rev-vdW-DF2//r²SCAN+rVV10 gives the reaction O-H* + Cr(acac)3 → O-Cr(acac)2* + Hacac (first ligand exchange) on hydroxylated (101) surface of α-cristobalite SiO2, 4.9 OH nm⁻², all single silanols (1.63 nm² surface cell) (remark: r2SCAN+rVV10 missed its lab check on barriers; a structure isn't fully relaxed; the saddle may be that of another motion) a transition-state energy (relative to the separated reactants) of -0.03 eV.
rev-vdW-DF2//r²SCAN+rVV10 predicts that the etch step (*NH)(*O)SiF2 + HCl(g) → (*NH)SiClF2 + *OH (HCl breaking the Si-O back bond; once the site has reacted with 1 HF) on amorphous Si2N2O with 1.7 NH2, 3.4 OH and 3.4 NH per nm² (at the Si that starts bonded to F at 1.58, F at 1.60, O at 1.62 and N at 1.68 Å, whose 1.62 Å bond breaks, 1.18 nm² cell) (remark: r2SCAN+rVV10 missed its lab check on barriers; a higher saddle may lie on the way; its edge-sharing tetrahedra may be unusually reactive; one patch of a glass that a learned potential made; one site of one small amorphous model; the saddle covers only a later part of the step; the surface is metastable, as it has a lower form) has a transition-state energy (relative to the separated reactants) of 0.91 eV.